1. gas-phase reaction HfCpCl3 + SiH3OH → Hf(OSiH3)Cl3 + CpH, second reactant: a molecular model of a lone silanol, in its smallest model; surface modeled: silica: ωB97X-D3(BJ) reaction entropy at 298 K and 1 bar 13.2 J/(mol K)